1. ordered Ta₁.₅Nb₀.₅Ru (space group No. 38): r²SCAN V/N 16.5 A^3/atom
2. Fr₂CsScF₆ (space group No. 87): r²SCAN V/N 22.6 A^3/atom
3. CsRbH2S2 (space group Pm), +1.5% biaxial strain in the (100) plane: PET-OMat-S (machine-learned potential) V/N 30.8 A^3/atom
4. MgSn (space group Pm-3m): PBEsol V/N 23.5 A^3/atom